We ran DFT (r2SCAN) on ZrCuSi (P4/nmm) and found that its mean interband ε2 from 800 to 2500 nm is 18.

We ran DFT (r2SCAN) on Y2Zr3Zn2 (R3m, rhombohedral) and found that its elastic constant (C11) is 138 GPa, its elastic constant (C12) is 54.9 GPa, its elastic constant (C13) is 40.1 GPa, its elastic constant (C33) is 141 GPa, its elastic constant (C44) is 35.6 GPa and its elastic constant (C14) is 11.1 GPa.